Q: What does r2SCAN+rVV10 give for Ag(111) on Si2N2O(010) (sinoite structure) (remark: this method failed its lab check)?
A: The interfacial cleavage energy is 1.24 J m⁻², the W$_{adh}$ (upper limit 2 × metal surface energy) is 1.24 J m⁻² and the contact angle is 90 deg.